Calculated properties

Task: estimate the DFT (LDA) result for Cs4OCl2 (I4/mmm).
Answer: computed lowest direct bandgap 0.323 eV